Simulation summary

Task: estimate the r2SCAN+U result for Mg30NbVO32 [P4/mmm].
Answer: shear modulus 128 GPa and Young's modulus 305 GPa

Task: estimate the r2SCAN result for CaScRh2 [P4/mmm].
Answer: shear modulus 42 GPa and Young's modulus 111 GPa

Q: What does r2SCAN give for Ho3PS2 [Immm]?
A: The shear modulus is 63 GPa and the Young's modulus is 156 GPa.

Q: What does r2SCAN+rVV10 give for Rb2As3 [Fmmm]?
A: The shear modulus is 8 GPa and the Young's modulus is 20 GPa.

Q: What does LDA give for PrNdSb4 [C2/m]?
A: The shear modulus is 32 GPa and the Young's modulus is 82 GPa.

Task: estimate the r2SCAN result for L12 Cu3Al [Pm-3m].
Answer: shear modulus 49 GPa and Young's modulus 132 GPa
In the lab, Cu3Al (bcc, Im-3m) shows a Young's modulus of 81.4 GPa (polycrystal, 873 K).

Q: What does r2SCAN give for Sr3GeO5 [I4cm]?
A: The shear modulus is 51 GPa and the Young's modulus is 127 GPa.

Q: What does r2SCAN give for Ni8Ir3 [C2/m]?
A: The shear modulus is 109 GPa and the Young's modulus is 283 GPa.